Simulation summary

When cleavage on the (111) plane of CuBe (space group Pm-3m) (cut between atomic planes 0.77 Å apart, with Cu outermost on one side and Be on the other) is calculated with PBEsol on rescaled r2SCAN geometries (remark: not checked against measurements), the relaxed cleavage energy (sum over both faces, 1×1 cell) is 4.72 J/m^2, the sum of the unrelaxed surface energies of the two cleavage faces (γ_1 + γ_2) is 5.16 J/m^2 and the rigid-block cohesive strength estimated at the separation of maximum traction in r2SCAN is 28.6 GPa.
We ran DD-PBE0 on HSE06 geometries on W on In's site next to a vacancy of In in InGaZnO4 (space group P2/m) (Ga and Zn ordered in rows, charge -1, spin 1/2, on the In site with 6 O at a mean 2.19 Å and the In site with 6 O at a mean 2.19 Å, about C1 symmetry, nucleus: In with 6 O at 2.09 to 2.25 Å, 3.27 Å from the atom with the most spin) (remark: sensitive to the k-mesh) and found that its ¹¹⁵In nuclear quadrupole coupling constant is 172 MHz and its atomic spin population (Voronoi partitioning) is 0.022 electrons.
When Al on Hf's site next to Al on Hf's site in monoclinic HfO2 (space group P21/c) (net spin 1 μB at charge +1 and 0 μB at charge 0) is calculated with DD-r2SCAN + one-dimensional multiphonon theory with HSE06 coupling (remark: the same atoms are lower as another defect; the host also self-traps holes; from an extrapolated curve; near or past the s-wave limit, so it only shows fast capture; such values missed their lab check badly, and real capture can be far faster), the hole capture cross-section σ_p at 300 K via direct multiphonon emission, defect charge q = 0 before capture is 1.6e-14 cm².
We ran r2SCAN+rVV10 on the reaction HBr(g) → Br(surface) + 1/2 H2(g) on InP(110) surface carrying 8.2 adsorbed bromine atoms per nm², with no adsorbates beforehand (1.47 nm² cell) (remark: this method missed its lab check on metals; a rebuilt layer, which a real surface needn't reach) and found that its ΔE_r averaged over coverage from 0 to this value is -1.06 eV.
We ran rev-vdW-DF2 on the reaction Ir(acac)(CO)2(g) + 27/4 O2(g) → Ir(s) + 7 CO2(g) + 7/2 H2O(g) (acac: acetylacetonate) (remark: this method missed its lab check, putting depositions too far uphill) and found that its electronic energy change of the reaction, ΔE is -28.60 eV, its thermodynamic driving force as ΔG of reaction at 200 °C, each gas at 1 bar is -30.00 eV, its thermodynamic driving force as ΔG of reaction at 300 °C, each gas at 1 bar is -30.31 eV and its thermodynamic driving force as ΔG of reaction at 400 °C, each gas at 1 bar is -30.63 eV.
We ran rev-vdW-DF2 on CH3C(O)CHC(CH2)O* → CH3CCHC(CH2)O* + O* on Al/Cu-terminated η2-CuAl(001) (axes b < c < a) (remark: this method missed its lab check) and found that its activation barrier relative to the adsorbed reactant is 1.33 eV.
We ran RPBE ΔSCF on r2SCAN+rVV10 geometries on a surface Mo atom (bonded to 10 Mo, and to 2 C of the adsorbate; 0.1 Å above the adsorbate-free surface's top heavy atom; one of 2 alike) beside intact adsorbed SiPh(OMe)3 on bare Mo(110) (coverage 0.65 per nm²) (remark: its lab check passed, but had no case like this) and found that its binding energy of the Mo 3d5/2 photoemission line (zero at the Fermi level, calibrated using one measured line) is 227.74 eV and its Mo 3d5/2 chemical shift referenced to the substrate's own Mo 3d5/2 line is -0.16 eV.
When the V(C)–Sc(Si) complex in 4H-SiC (in its lowest form at each charge) is calculated with r²SCAN (remark: not checked against measurements), the (+1/0) defect level above the top of the valence band is 1.12 eV, the pressure coefficient of the (+1/0) charge transition level with respect to the valence band edge is -1 meV/GPa and the shift per unit pressure of the (+1/0) trap depth measured from the conduction band edge, E_C − E_T is 3 meV/GPa.